[HSE06@PBE] GaInAl2TeSe3 in Cm, No. 8, two-dimensional (2D) nanosheet, 4-layer slab: calculated band gap = 1.60 eV
[PBE+D3(BJ)] LuTaS2Se2 in Pm: calculated band gap = 0.00 eV
[RPBE] PtGeO3 in Cc, No. 9, (010) surface plane, d_slab = 17.6 Å: electron affinity = 5.18 eV
[optB88-vdW] SnGe3S2Se2 in Pm, No. 6, two-dimensional (2D) nanosheet, 1L (remark: doubtful: it includes the strain energy of another functional's geometry): formation energy = -0.27 eV per atom
[GGA-PBEsol] CuIr in P-6m2, No. 187, (11-20) surface plane, d_slab = 5.3 Å: mean distance to the nearest neighbour = 2.494 Å, distance between the film's outermost nuclei = 3.796 Å, shortest distance between two atoms = 2.452 Å
[GGA-PBEsol] In2O3 in Pbcn, (010) surface, 5.5 Å film: calculated band gap = 0.68 eV [experiment: bulk In2O3 (Ia-3): band gap 2.8 eV (indirect)]
[GGA-PBE] Mg2Zn3S5 in Cm, neutral S vacancy (site 1 of 5), 30-atom cell: mean outward shift of the defect site's first shell of neighbours = -0.185 Å, largest shift of a host atom = 0.535 Å
[WC] hexagonal-diamond germanium in P63/mmc, No. 194, (10-10) surface plane, H-terminated 17.3 Å slab: ionization potential = 4.10 eV